Task: estimate the r²SCAN result for the Y2NiRu(102) surface [P4/mmm] (top layer Y2NiRu, then Y2NiRu).
Answer: workfunction 3.5 eV